compound	space group	system	method	result
HfWN2	P4/mmm	-	PBE	density of states within about 0.2 eV of the Fermi level 0.505 states/eV per atom; mean Fermi velocity 6.117 10⁵ m/s
SrZrPt4	F-43m, no. 216	(110) plane strained biaxially by +1.5%, remaining dimensions unchanged	PBEsol	density of states within about 0.2 eV of the Fermi level 0.510 states/eV per atom; energy relative to the unstrained cell 8.574 meV/atom; mean in-plane stress, positive in tension 4.453 GPa